{"formula": "Sc4Bi2AsSe", "sg": "P2/m", "xc": "r2SCAN meta-GGA", "unscreened Drude plasma energy [eV]": 3.31, "minimum Drude plasma frequency over polarization directions [eV]": 2.94, "energy of the lowest plasmon mode [eV]": 16.28, "solar energy absorption of an opaque layer [%]": 57, "daylight transmittance of a 10 nm film [%]": 32, "hyperbolic window width [eV]": 0.00}
{"formula": "rhombohedral WMgF6", "sg": "R-3, No. 148", "xc": "r²SCAN+U", "electron m* (∥ c) [m0]": 20}
{"formula": "tetragonal Mo2Nb3Hf", "sg": "P4/mmm, No. 123", "xc": "r2SCAN meta-GGA", "volume per atom [Å³ per atom]": 18}
{"formula": "orthorhombic ScPdBaS3", "sg": "Cmcm, No. 63", "xc": "r2SCAN meta-GGA", "bare plasma frequency ω_pl [eV]": 1.85, "v_F,rms [×10⁵ m/s]": 2.19, "ρλ [×10⁻¹⁶ Ω m²]": 33.8, "lowest Drude plasma frequency [eV]": 0.92, "highest plasma frequency ω_p in any direction [eV]": 2.62, "ρ × λ (best axis) [×10⁻¹⁶ Ω m²]": 17.8}
{"formula": "trigonal RuAgLiBr6", "sg": "P-31c, No. 163", "xc": "r²SCAN+rVV10", "V_zz(Li) [×10²¹ V/m²]": 0.00, "V_zz(Ag) [×10²¹ V/m²]": -1.30, "Ag-site field-gradient asymmetry parameter": 0.00, "V_zz(Ru) [×10²¹ V/m²]": 8.96, "Ru-site field-gradient asymmetry parameter": 0.00, "absolute value of eQV_zz/h at the ruthenium nucleus [MHz]": 99.6}
{"formula": "monoclinic NiMnZr4P2", "sg": "Pm, No. 6", "xc": "r2SCAN meta-GGA", "nearest-neighbour bond length d(Ni–P) [Å]": 2.30, "nearest-neighbour bond length d(Mn–P) [Å]": 2.38, "nearest-neighbour bond length d(Zr–Ni) [Å]": 2.70, "nearest-neighbour bond length d(Zr–P) [Å]": 2.71}
{"formula": "orthorhombic magnesium tetraborate (MgB4O7)", "sg": "Cmcm, No. 63", "xc": "r²SCAN shifted to the HSE06 gap", "refractive index along the a axis at 589 nm": 1.67, "refractive index for 589 nm light polarised parallel to the b-axis": 1.68, "index of refraction along c at a wavelength of 589 nm": 1.68}
{"formula": "rhombohedral Ga4Cu2NiCa", "sg": "R-3m, No. 166", "xc": "r2SCAN meta-GGA", "average partial charge on calcium by Bader partitioning [e]": 1.39, "average partial charge on nickel by Bader partitioning [e]": -0.35, "average partial charge on copper by Bader partitioning [e]": -0.33, "average partial charge on gallium by Bader partitioning [e]": -0.10}
{"formula": "orthorhombic Ga4Cu5Ba2", "sg": "Fmmm, No. 69", "xc": "r2SCAN meta-GGA", "CIE 1976 lightness": 80, "a*": 1, "CIELAB b* (+ yellow, − blue)": 4, "CIE 1976 a,b chroma": 4}
{"formula": "hexagonal Cu3Ti2Si", "sg": "P63/mmc, No. 194", "xc": "r2SCAN meta-GGA", "elastic stiffness constant C11 [GPa]": 291, "elastic stiffness constant C12 [GPa]": 101, "elastic stiffness constant C13 [GPa]": 90.3, "elastic stiffness constant C33 [GPa]": 299, "elastic stiffness constant C44 [GPa]": 90.8}
{"formula": "hexagonal Cr3Mg2O8", "sg": "P63mc, No. 186", "xc": "r²SCAN+U", "bandgap pressure coefficient α_P [meV/GPa]": 2.7, "calculated hydrostatic deformation potential of the gap (dE_g/dlnV) [eV]": -0.40, "calculated volume deformation potential of the minimum direct band gap [eV]": -0.55, "volume scaling exponent of the magnetic moment": 0.51, "incompressibility K [GPa]": 149}
{"formula": "monoclinic ZnPdSr4", "sg": "C2/c, No. 15", "xc": "r2SCAN meta-GGA", "average partial charge on strontium by Bader partitioning [e]": 1.06, "average partial charge on palladium by Bader partitioning [e]": -2.41, "average partial charge on zinc by Bader partitioning [e]": -1.83}
{"formula": "ScRhAl5", "sg": "P4/mmm", "xc": "r2SCAN meta-GGA", "product of resistivity and electron mean free path along the least favourable axis [×10⁻¹⁶ Ω m²]": 20.8}
{"formula": "monoclinic Mo2Ba5O10", "sg": "Cc, No. 9", "xc": "HSE06 hybrid DFT", "calculated band gap E_g [eV]": 1.8}
{"formula": "cubic SnAuRh2", "sg": "Fm-3m, No. 225", "xc": "r2SCAN meta-GGA", "imaginary part of the interband dielectric function at 0.5 eV": 21, "imaginary part of the interband dielectric function at 0.75 eV": 32, "imaginary part of the interband dielectric function at 1 eV": 36, "imaginary part of the interband dielectric function at 1.25 eV": 30, "imaginary part of the interband dielectric function at 1.5 eV": 26, "imaginary part of the interband dielectric function at 2 eV": 17}
{"formula": "cubic Ni4ScSb", "sg": "F-43m, No. 216", "xc": "r2SCAN meta-GGA", "n(Sc 3d) per atom summed over filled states": 2.0, "occupied Sc 3d band centre relative to E_F [eV]": -2.76, "n(Ni 3d) per atom summed over filled states": 8.9, "occupied Ni 3d band centre relative to E_F [eV]": -2.00, "n(Sb 5s) per atom summed over filled states": 1.6, "occupied Sb 5s band centre relative to E_F [eV]": -10.67}
{"formula": "tetragonal Pt5Pd", "sg": "P4/mmm, No. 123", "xc": "r2SCAN meta-GGA", "palladium 4d density of states at the Fermi energy per eV per palladium atom": 1.54, "platinum 5d density of states at the Fermi energy per eV per platinum atom": 1.64}
{"formula": "rhombohedral AlGa3Ni4", "sg": "R3, No. 146", "xc": "r2SCAN meta-GGA", "product of resistivity and electron mean free path along the least favourable axis [×10⁻¹⁶ Ω m²]": 20.6}
{"formula": "AcAg4Cd2", "sg": "I4/mmm", "xc": "r2SCAN meta-GGA", "position of the reflectivity dip [nm]": 500, "dip reflectance [%]": 52}
{"formula": "orthorhombic MoPbRbF6", "sg": "Imma, No. 74", "xc": "r²SCAN+U shifted to the HSE06 gap", "long-wavelength limit of the optical refractive index n_∞": 1.63, "optical dielectric constant": 2.66, "refractive index at 589 nm": 1.66, "Δn (long-wavelength limit)": 0.033, "double refraction for 589 nm light": 0.038, "Abbe value": 33}
{"formula": "Pd4Pt2Ag", "sg": "R-3m", "xc": "r2SCAN meta-GGA", "R(450 nm) [%]": 66, "R(550 nm) [%]": 68, "R(633 nm) [%]": 73, "R(650 nm) [%]": 73}
{"formula": "BaSi", "sg": "Cmcm", "xc": "r2SCAN meta-GGA", "V_zz(Ba) [×10²¹ V/m²]": -2.68, "Ba-site field-gradient asymmetry parameter": 0.64, "absolute value of eQV_zz/h at the barium nucleus [MHz]": 15.3, "highest pure quadrupole resonance frequency of barium [MHz]": 8.14, "V_zz(Si) [×10²¹ V/m²]": -3.14, "Si-site field-gradient asymmetry parameter": 0.99}
{"formula": "monoclinic LiRb2BP2", "sg": "C2/m, No. 12", "xc": "r²SCAN+rVV10", "V_zz(Li) [×10²¹ V/m²]": 0.091, "Li-site field-gradient asymmetry parameter": 0.92, "absolute value of eQV_zz/h at the lithium nucleus [MHz]": 0.088, "highest pure quadrupole resonance frequency of lithium [MHz]": 0.050}
{"formula": "rhombohedral Al3Tl2RbF12", "sg": "R-3m, No. 166", "xc": "r2SCAN meta-GGA", "average partial charge on rubidium by Bader partitioning [e]": 0.91, "average partial charge on thallium by Bader partitioning [e]": 0.91, "average partial charge on aluminum by Bader partitioning [e]": 2.64, "average partial charge on fluorine by Bader partitioning [e]": -0.89}